First-principles data

Si2GeSn [P-4m2], -2% biaxial strain parallel to (001) / GFN1-xTB (tight binding) / strain energy 5.330 meV per atom / average of the two in-plane principal stresses (tension taken as positive) -1.717 GPa
Ga3AlP3As [Cm], -1.5% biaxial strain in the (010) plane / MACE-MPA-0 (machine-learned potential) / strain energy 4.884 meV per atom / average of the two in-plane principal stresses (tension taken as positive) -2.440 GPa
GaAlSb2 [P-4m2], -2% biaxial strain parallel to (001) / DFT (PBE) / strain energy 6.342 meV per atom / average of the two in-plane principal stresses (tension taken as positive) -1.690 GPa
SnGeSeS3 [P1], -1% uniaxial deformation along [001] / SevenNet-0 (machine-learned potential) / strain energy 0.172 meV per atom / tension-positive uniaxial stress -0.185 GPa
Ni4GeSi3 [R3], -1.5% (11-20) biaxial strain, out-of-plane dimension fixed / MACE-MPA-0 (machine-learned potential) / strain energy 6.834 meV per atom / average of the two in-plane principal stresses (tension taken as positive) -6.548 GPa
Ba2FeWO6 [Fm-3m], +2% biaxial strain in the (001) plane / CHGNet 0.3.0 (machine-learned potential) / strain energy 0.761 meV per atom / average of the two in-plane principal stresses (tension taken as positive) 1.282 GPa
SnSiO4 [Cmmm], -1.6% uniaxial deformation along [100] / CHGNet 0.3.0 (machine-learned potential) / strain energy 2.898 meV per atom / tension-positive uniaxial stress -5.436 GPa
WAsBr, 2D sheet, biaxial in-plane strain ε = +2% / rev-vdW-DF2 / strain energy 8.654 meV per atom / mean normal membrane stress (tension positive) 2.148 N/m
InGa2N3 [R3], +2.4% (0001) biaxial strain, out-of-plane dimension fixed / SevenNet-0 (machine-learned potential) / strain energy 16.71 meV per atom / average of the two in-plane principal stresses (tension taken as positive) 8.003 GPa
4H-germanium, [1-100], [0001] shear strain component = +2.25% / Tersoff (force field) / strain energy 1.913 meV per atom / τ 1.202 GPa
CrMoN2 [P3m1], -1% uniaxial strain along [1-100] / PET-OMat-S (machine-learned potential) / strain energy 0.081 meV per atom / tension-positive uniaxial stress -4.005 GPa
β-tridymite SiO2 [P63/mmc], +1.6% uniaxial strain along [0001] / DFT (PBEsol) / strain energy 2.681 meV per atom / tension-positive uniaxial stress 3.279 GPa
B20 NiSi [P213], +1% uniaxial strain along [001] / PET-OMat-S (machine-learned potential) / strain energy 0.338 meV per atom / tension-positive uniaxial stress 0.843 GPa
ZrSnSe2Te2, sheet, +2.4% uniaxial strain along a shortest lattice vector / CHGNet 0.3.0 (machine-learned potential) / strain energy 0.939 meV per atom / uniaxial stress as force per unit width (positive for tension) 0.266 N/m
MgZnSeTe [Pmm2], +1.5% (001) biaxial strain, out-of-plane dimension fixed / PET-OMat-S (machine-learned potential) / strain energy 3.642 meV per atom / average of the two in-plane principal stresses (tension taken as positive) 1.323 GPa
ScCu2InO4 [P2/m], -4.5% uniaxial deformation along [100] / DFT (PBEsol) / strain energy 11.82 meV per atom / tension-positive uniaxial stress -6.077 GPa